crystal; system; method; remark; result
β-Si3N4(0001) with 6.0 NH2 and 6.0 NH per nm²; "band of the twist of NH2 bonded to two Si (mixed with the Mo-N stretch of N bonded to Mo and Si; Si-N stretch of N bonded to Mo and Si; the lower in wavenumber of 2 such; one mode per cell) at the reacting site after the step N-MoF5* + N2H4 → N-MoF4(NHNH2)* + HF (earlier: MoF6 binds at N-H and loses F as HF; one surface proton had also moved), 1.5 nm² cell"; DFT-PBEsol; "such values missed their lab check in r2SCAN+rVV10; the product may have lower forms"; harmonic wavenumber 1064 cm⁻¹
SiO2/Si(110) interface; "O atom (bonded to 2 Si at 1.63 to 1.67 Å with an angle of 127°; 3.3 Å from the defect's centre; 0.9 Å into the amorphous SiO2 from the interface) at a Si dangling bond (backed by three Si, a centre of the Pb family) (charge 0; spin moment 1 μB; 0.9 Å into the Si from the interface) in a stack"; PBEsol ΔSCF on HSE06 geometries; "atoms' shifts narrowly missed their lab check; one small model of the interface"; "O 1s ΔBE, initial-state part (with defect minus without, same atom) 0.00 eV; final-state component of the O 1s CLS vs. the same atom in the defect-free cell -0.02 eV"